First-principles data

Crystal; Case; Theory; Remark; Fermi contact term for ¹¹⁵In [MHz]; ¹¹⁵In HFCC (smallest-magnitude principal component) [MHz]; Principal ¹¹⁵In hyperfine coupling constant of intermediate magnitude [MHz]; ¹¹⁵In HFCC (largest-magnitude principal component) [MHz]
amorphous In-Ga oxide (In:Ga = 1:5); "In atom (neighbours O at 2.07, 2.15, 2.17 and 2.28 Å; H at 1.80 Å; nearest metal Ga at 2.95 Å; 1.8 Å from the defect) at an O vacancy holding one H (charge 0; as H on metal; the missing O was bonded to 1 In and 2 Ga; nearest metals Ga at 1.7 Å, In at 1.9 Å, Ga at 2.3 Å, Ga at 3.3 Å and In at 3.4 Å)"; LAK on r2SCAN geometries; "not checked against measurements; a learned potential made the glass; the isotropic part lacks core polarization; this form is never the stable one in HSE06"; -384; -310; -418; -423
amorphous In-Ga-Zn oxide (In:Ga:Zn = 2:1:2); "In atom (neighbours O at 2.12, 2.13, 2.14, 2.17 and 2.17 Å; nearest metal Zn at 2.97 Å; 5.96 Å from the defect) at an O vacancy holding one H (charge 0; as H on metal; the missing O was bonded to 1 In and 3 Zn; nearest metals Zn at 1.8 Å, Zn at 2.3 Å, Zn at 2.3 Å, In at 3.1 Å and Zn at 3.6 Å)"; LAK on r2SCAN geometries; "not checked against measurements; a learned potential made the glass; the isotropic part lacks core polarization; this form is never the stable one in HSE06"; 56.6; 53.3; 54.0; 62.5